Calculated properties

According to DFT-r2SCAN, a MoW electrode on HfSiO$_4$ (remark: a learned potential made the glass; this method failed a lab check: effective work function on HfO₂) has an effective work function of 4.29 eV.
According to DFT-r2SCAN, a Pt$_3$Ba electrode on Al$_2$O$_3$ (remark: a learned potential made the glass; this method failed a lab check: effective work function on HfO₂) has an effective work function of 3.68 eV.
According to DFT-r2SCAN, an Ir$_3$Nb electrode on ZrO$_2$ (remark: a learned potential made the glass; this method failed a lab check: effective work function on HfO₂) has an effective work function of 4.51 eV.
At the DFT-r2SCAN level, a GaMg electrode on SiO$_2$ (remark: a learned potential made the glass) shows an effective work function of 3.65 eV, a work function of the parted electrode of 3.53 eV and a unrelaxed work of separation of 0.940 J/m².
According to DFT-r2SCAN, a Hf electrode on ZrO$_2$ (remark: a learned potential made the glass; this method failed a lab check: effective work function on HfO₂) has an effective work function of 3.73 eV.
According to DFT-r2SCAN, a LaNi electrode on Al$_2$O$_3$ (remark: a learned potential made the glass; this method failed a lab check: effective work function on HfO₂) has an effective work function of 3.35 eV.
According to DFT-r2SCAN, a Fe electrode on SiO$_2$ (remark: a learned potential made the glass) has an effective work function of 4.16 eV, a work function of the parted electrode of 3.96 eV and a unrelaxed work of separation of 1.77 J/m².
At the DFT-r2SCAN level, a Mo$_3$Al electrode on ZrO$_2$ (remark: a learned potential made the glass; this method failed a lab check: effective work function on HfO₂) shows an effective work function of 3.94 eV.
According to DFT-r2SCAN, an Au$_3$Co electrode on HfO$_2$ (remark: a learned potential made the glass; this method failed a lab check: effective work function on HfO₂) has an effective work function of 4.86 eV.
At the DFT-r2SCAN level, a Ca electrode on SiO$_2$ (remark: a learned potential made the glass) shows an effective work function of 3.02 eV and a work function of the parted electrode of 2.77 eV.
At the DFT-r2SCAN level, a FeSc electrode on Al$_2$O$_3$ (remark: a learned potential made the glass; this method failed a lab check: effective work function on HfO₂) shows an effective work function of 3.47 eV.
At the DFT-r2SCAN level, an Ir$_3$Nb electrode on SiO$_2$ (remark: a learned potential made the glass) shows an effective work function of 4.48 eV, a work function of the parted electrode of 4.58 eV and a unrelaxed work of separation of 1.02 J/m².
At the DFT-r2SCAN level, an Ir$_3$Ca electrode on Al$_2$O$_3$ (remark: a learned potential made the glass; this method failed a lab check: effective work function on HfO₂) shows an effective work function of 3.53 eV.
At the DFT-r2SCAN level, a Ta$_3$Fe electrode on HfSiO$_4$ (remark: a learned potential made the glass; this method failed a lab check: effective work function on HfO₂) shows an effective work function of 3.90 eV.
At the DFT-r2SCAN level, MoTa on amorphous ZrO2 (remark: a learned potential made the glass; this method failed a lab check: effective work function on HfO₂) shows an effective work function of 3.95 eV.
According to DFT-r2SCAN, a NiTa electrode on ZrO$_2$ (remark: a learned potential made the glass; this method failed a lab check: effective work function on HfO₂) has an effective work function of 3.98 eV.
At the DFT-r2SCAN level, a RuSn electrode on SiO$_2$ (remark: a learned potential made the glass) shows an effective work function of 4.37 eV, a work function of the parted electrode of 4.43 eV and a unrelaxed work of separation of 0.043 J/m².
At the DFT-r2SCAN level, NbNi on amorphous ZrO2 (remark: a learned potential made the glass; this method failed a lab check: effective work function on HfO₂) shows an effective work function of 4.01 eV.
At the DFT-r2SCAN level, Ir3Ru on amorphous HfSiO4 (remark: a learned potential made the glass; this method failed a lab check: effective work function on HfO₂) shows an effective work function of 4.89 eV.
At the DFT-r2SCAN level, a Ru$_3$Si electrode on ZrO$_2$ (remark: a learned potential made the glass; this method failed a lab check: effective work function on HfO₂) shows an effective work function of 4.41 eV.
At the DFT-r2SCAN level, SbTa on amorphous HfO2 (remark: a learned potential made the glass; this method failed a lab check: effective work function on HfO₂) shows an effective work function of 4.52 eV.
At the DFT-r2SCAN level, a Pt$_3$Ir electrode on SiO$_2$ (remark: a learned potential made the glass) shows an effective work function of 5.15 eV, a work function of the parted electrode of 5.37 eV and a unrelaxed work of separation of 0.464 J/m².
According to DFT-r2SCAN, a Sr$_3$Mn electrode on HfO$_2$ (remark: a learned potential made the glass; this method failed a lab check: effective work function on HfO₂) has an effective work function of 3.27 eV.
According to DFT-r2SCAN, Bi3Co on amorphous ZrO2 (remark: a learned potential made the glass; this method failed a lab check: effective work function on HfO₂) has an effective work function of 4.42 eV.
According to DFT-r2SCAN, a Pb$_3$Cr electrode on HfO$_2$ (remark: a learned potential made the glass; this method failed a lab check: effective work function on HfO₂) has an effective work function of 3.98 eV.
At the DFT-r2SCAN level, Ni3Ru on amorphous Al2O3 (remark: a learned potential made the glass; this method failed a lab check: effective work function on HfO₂) shows an effective work function of 4.50 eV.
At the DFT-r2SCAN level, Be3Tl on amorphous Al2O3 (remark: a learned potential made the glass; this method failed a lab check: effective work function on HfO₂) shows an effective work function of 3.65 eV.
According to DFT-r2SCAN, VZn on amorphous SiO2 (remark: a learned potential made the glass) has an effective work function of 3.93 eV, a work function of the parted electrode of 4.13 eV and a unrelaxed work of separation of 0.350 J/m².
At the DFT-r2SCAN level, Sb3Y on amorphous HfO2 (remark: a learned potential made the glass; this method failed a lab check: effective work function on HfO₂) shows an effective work function of 3.88 eV.
At the DFT-r2SCAN level, a Ba$_3$Ni electrode on ZrO$_2$ (remark: a learned potential made the glass; this method failed a lab check: effective work function on HfO₂) shows an effective work function of 3.52 eV.
At the DFT-r2SCAN level, a PtSr electrode on Al$_2$O$_3$ (remark: a learned potential made the glass; this method failed a lab check: effective work function on HfO₂) shows an effective work function of 3.35 eV.
At the DFT-r2SCAN level, an In$_3$Zn electrode on HfO$_2$ (remark: a learned potential made the glass; this method failed a lab check: effective work function on HfO₂) shows an effective work function of 3.91 eV.